{"formula": "triclinic Na2CaP2O7 (sodium calcium pyrophosphate)", "sg": "P-1, No. 2", "case": "neutral V_P (site 1 of 2), 48 atoms per supercell", "xc": "DFT-r2SCAN", "total spin moment per cell [μB]": 5, "highest spin moment of any atom [μB]": 1.340}
{"formula": "chalcopyrite AgInSe2", "sg": "I-42d", "case": "Ti substituting for In, 1 in 8", "xc": "DFT-r2SCAN", "total spin moment per cell [μB]": 0.922, "highest spin moment of any atom [μB]": 0.795}